DFT results

LaGe2 (space group Cmcm) by r²SCAN → volume 25.0 Å³ per atom